DFT results

RPBE//rev-vdW-DF2 predicts that CH3CH2CH2 adsorbed on the (110) facet of Mo5Si3 with Si as the terminating layer (remark: the same calculation in rev-vdW-DF2 missed its lab check) has a reaction energy of formation from gaseous CH4 and gaseous H2 of 2.33 eV.